Calculated properties

Cd2SnSiP4 (space group I-4) | r2SCAN+SOC | directionally averaged hole effective mass (harmonic mean): 0.307 m_e